{"compound": "ZrSiO4", "space_group": "I41/amd", "system": "interstitial H, charge 0, spin 1/2, about C1 symmetry, nucleus: O with 1 Si at 1.64 Å and 2 Zr at 2.19 to 2.31 Å, 4.02 Å from the atom with the most spin", "method": "HSE06", "remark": "this charge is never the stable one", "isotropic ¹⁷O HFCC [MHz]": -3.02, "A_dip(¹⁷O) (A∥ = A_iso + 2A_dip) [MHz]": -0.26, "¹⁷O C_Q [MHz]": -2.53, "quadrupolar asymmetry parameter η_Q": 0.35, "spin-up minus spin-down electron count in the atom's Voronoi cell [electrons]": 0.001}
{"compound": "monoclinic HfO2", "space_group": "P2_1/c, No. 14", "system": "complex formed by Hf-site Ta and Hf-site Zr, charge -1, spin 1, about C1 symmetry, nucleus: O with 1 Zr at 2.15 Å, 2 Hf at 2.15 to 2.23 Å and 1 Ta at 2.20 Å, 2.2 Å from the atom with the most spin", "method": "r2SCAN on HSE06 geometries", "remark": "in a test radical the isotropic part was over 25% off the all-electron value", "isotropic ¹⁷O HFCC [MHz]": -1.76, "A_dip(¹⁷O) (A∥ = A_iso + 2A_dip) [MHz]": -2.24}
{"compound": "ZnO", "system": "complex formed by Zn-site Cu and O-site S, charge +2, spin 1/2, about C1 symmetry, nucleus: O with 4 Zn at 1.97 to 2.00 Å, 2.87 Å from the atom with the most spin", "method": "r2SCAN on HSE06 geometries", "remark": "in a test radical the isotropic part was over 25% off the all-electron value", "isotropic ¹⁷O HFCC [MHz]": -2.72, "A_dip(¹⁷O) (A∥ = A_iso + 2A_dip) [MHz]": -1.46}
{"compound": "argutite (GeO2)", "system": "complex formed by Ge-site As and Ge-site Si, charge 0, spin 1/2, about C2v symmetry, nucleus: O with 3 Ge at 1.88 to 1.90 Å, 4.34 Å from the atom with the most spin, mean of 2 alike", "method": "DD-PBE0 on HSE06 geometries", "remark": "this charge is never the stable one", "isotropic ¹⁷O HFCC [MHz]": -19.1, "A_dip(¹⁷O) (A∥ = A_iso + 2A_dip) [MHz]": -1.30, "¹⁷O C_Q [MHz]": 8.01, "spin-up minus spin-down electron count in the atom's Voronoi cell [electrons]": 0.009}
{"compound": "α-Al2O3", "system": "complex formed by Al-site Ge and O-site N, charge -1, spin 1/2, about C1 symmetry, nucleus: O with 3 Al at 1.82 to 1.95 Å and 1 Ge at 2.21 Å, 2.21 Å from the atom with the most spin", "method": "DD-PBE0 on HSE06 geometries", "remark": "this charge is never the stable one", "isotropic ¹⁷O HFCC [MHz]": -56.4, "A_dip(¹⁷O) (A∥ = A_iso + 2A_dip) [MHz]": -8.95, "¹⁷O C_Q [MHz]": 2.38, "spin-up minus spin-down electron count in the atom's Voronoi cell [electrons]": 0.058}
{"compound": "monoclinic ZrO2", "system": "complex formed by O-site N and O-site N, charge +3, spin 1/2, on the O site with 3 Zr at a mean 2.09 Å and the O site with 3 Zr at a mean 2.09 Å, about C1 symmetry, nucleus: O with 4 Zr at 2.15 to 2.26 Å, 2.63 Å from the atom with the most spin", "method": "DD-PBE0 on HSE06 geometries", "isotropic ¹⁷O HFCC [MHz]": -2.63, "A_dip(¹⁷O) (A∥ = A_iso + 2A_dip) [MHz]": -1.22, "¹⁷O C_Q [MHz]": -0.90, "spin-up minus spin-down electron count in the atom's Voronoi cell [electrons]": 0.009}
{"compound": "HfZrO4", "space_group": "Pc", "system": "Ga on Hf's site next to N on O's site, polar orthorhombic phase, Hf and Zr in alternate (001) planes, charge -1, spin 1/2, on the O site with 2 Hf and 1 Zr at a mean 2.11 Å, about C1 symmetry, nucleus: O with 2 Hf at 2.03 to 2.16 Å and 1 Zr at 2.16 Å, 2.68 Å from the atom with the most spin", "method": "r2SCAN on HSE06 geometries", "remark": "this charge is never the stable one; in a test radical the isotropic part was over 25% off the all-electron value", "isotropic ¹⁷O HFCC [MHz]": -18.1, "A_dip(¹⁷O) (A∥ = A_iso + 2A_dip) [MHz]": -8.43}
{"compound": "hexagonal La2O3", "space_group": "P-3m1, No. 164", "system": "La-site Co, charge -2, spin 1, about C1 symmetry, nucleus: O with 1 Co at 1.91 Å and 3 La at 2.39 to 2.43 Å, 1.91 Å from the atom with the most spin, mean of 2 alike", "method": "PBEsol on HSE06 geometries", "isotropic ¹⁷O HFCC [MHz]": -1.60, "A_dip(¹⁷O) (A∥ = A_iso + 2A_dip) [MHz]": -3.08, "¹⁷O C_Q [MHz]": -2.33, "spin-up minus spin-down electron count in the atom's Voronoi cell [electrons]": 0.049}
{"compound": "C-type Y2O3", "system": "Y-site Si, charge 0, spin 1/2, on the Y site with 6 O at a mean 2.28 Å, about C1 symmetry, nucleus: O with 4 Y at 2.21 to 2.30 Å, 4.17 Å from the atom with the most spin", "method": "DD-PBE0 on HSE06 geometries", "remark": "this charge is never the stable one", "isotropic ¹⁷O HFCC [MHz]": -14.1, "A_dip(¹⁷O) (A∥ = A_iso + 2A_dip) [MHz]": -2.57, "spin-up minus spin-down electron count in the atom's Voronoi cell [electrons]": 0.059}
{"compound": "α-quartz SiO2", "space_group": "P3221", "system": "Ge on Si's site next to Mg on Si's site, charge -1, spin 1/2, about C1 symmetry, nucleus: O with 1 Si at 1.61 Å and 1 Mg at 1.92 Å, 2.57 Å from the atom with the most spin", "method": "r2SCAN on HSE06 geometries", "remark": "HSE06, which gave the structure, may spread the hole too far; in a test radical the isotropic part was over 25% off the all-electron value", "isotropic ¹⁷O HFCC [MHz]": -55.9, "A_dip(¹⁷O) (A∥ = A_iso + 2A_dip) [MHz]": -60.1}
{"compound": "beta-Ga2O3", "system": "Ga-site Mo, charge 0, spin 3/2, on the Ga site with 6 O at a mean 2.00 Å, about Cs symmetry, nucleus: O with 2 Ga at 1.82 Å and 1 Mo at 2.06 Å, 2.06 Å from the atom with the most spin", "method": "r2SCAN on HSE06 geometries", "remark": "in a test radical the isotropic part was over 25% off the all-electron value", "isotropic ¹⁷O HFCC [MHz]": -2.28, "A_dip(¹⁷O) (A∥ = A_iso + 2A_dip) [MHz]": -1.80}
{"compound": "HfSiO4", "space_group": "I41/amd", "system": "Y on Hf's site next to Y on Hf's site, charge 0, spin 1, about C2h symmetry, nucleus: O with 1 Si at 1.61 Å, 1 Y at 2.20 Å and 1 Hf at 2.23 Å, 2.91 Å from the atom with the most spin, mean of 4 alike", "method": "DD-PBE0 on HSE06 geometries", "isotropic ¹⁷O HFCC [MHz]": -2.89, "A_dip(¹⁷O) (A∥ = A_iso + 2A_dip) [MHz]": -2.85, "spin-up minus spin-down electron count in the atom's Voronoi cell [electrons]": 0.033}
{"compound": "tetragonal TiSrO3", "system": "Ti-site Tc, charge -1, spin 1, about C2h symmetry, nucleus: O with 1 Ti at 1.86 Å, 1 Tc at 2.02 Å and 4 Sr at 2.75 to 2.80 Å, 2.02 Å from the atom with the most spin, mean of 2 alike", "method": "PBEsol on HSE06 geometries", "remark": "some of the distortion may be the host's own", "isotropic ¹⁷O HFCC [MHz]": 1.31, "A_dip(¹⁷O) (A∥ = A_iso + 2A_dip) [MHz]": 1.60, "¹⁷O C_Q [MHz]": -1.86, "spin-up minus spin-down electron count in the atom's Voronoi cell [electrons]": 0.048}
{"compound": "MgO", "system": "complex formed by Mg-site Al and Mg-site Sc, charge +1, spin 1/2, about C2v symmetry, nucleus: O with 6 Mg at 2.08 to 2.13 Å, 3.62 Å from the atom with the most spin, mean of 4 alike", "method": "PBEsol on HSE06 geometries", "isotropic ¹⁷O HFCC [MHz]": -24.1, "A_dip(¹⁷O) (A∥ = A_iso + 2A_dip) [MHz]": -0.23, "¹⁷O C_Q [MHz]": -0.35, "spin-up minus spin-down electron count in the atom's Voronoi cell [electrons]": 0.006}
{"compound": "tetragonal rutile SnO2", "system": "Sn-site Ni, charge -2, spin 1, about D2h symmetry, nucleus: O with 2 Sn at 1.99 to 2.01 Å and 1 Ni at 2.09 Å, 2.09 Å from the atom with the most spin, mean of 4 alike", "method": "DD-PBE0 on HSE06 geometries", "isotropic ¹⁷O HFCC [MHz]": -22.5, "A_dip(¹⁷O) (A∥ = A_iso + 2A_dip) [MHz]": -3.65, "¹⁷O C_Q [MHz]": 6.16, "spin-up minus spin-down electron count in the atom's Voronoi cell [electrons]": 0.034}